DFT results

crystal	system	functional	remark	reactant adsorption energy (negative if bound) [eV]	ΔE_rxn from isolated reactants to product [eV]
Si(100)-2×1 with the dangling bond of every dimer atom saturated by one H	etch step (*O)(*Si)(*SiH)SiH + HCl(g) → (*Si)(*SiH)SiHCl + *OH (HCl breaking the Si-O back bond; O inserted in one of its back bonds), computational cell spanning 1.18 nm² in the surface plane	rev-vdW-DF2//r²SCAN+rVV10	not checked against measurements	-0.32	0.46